Mg2VSe4F (P2_1/m) by PET-OMat, harmonic, on a structure that the potential relaxed and DFT didn't -> lowest optical phonon at Γ (negative if imaginary) by a learned potential 56 cm⁻¹, highest phonon at Γ without the LO shift by a learned potential 700 cm⁻¹, lowest phonon among the waves that double the cell (negative if imaginary) by a learned potential 16 cm⁻¹, most imaginary phonon (negative, or 0 if there is none) by a learned potential 0 cm⁻¹, top of the phonon spectrum by a learned potential 736 cm⁻¹, mean phonon frequency by a learned potential 225 cm⁻¹
Y2AgNiO5 (Immm) by PET-OMat, harmonic, on a structure that the potential relaxed and DFT didn't -> lowest optical phonon at Γ (negative if imaginary) by a learned potential 78 cm⁻¹, highest phonon at Γ without the LO shift by a learned potential 608 cm⁻¹, lowest phonon among the waves that double the cell (negative if imaginary) by a learned potential -35 cm⁻¹, most imaginary phonon (negative, or 0 if there is none) by a learned potential -35 cm⁻¹, top of the phonon spectrum by a learned potential 611 cm⁻¹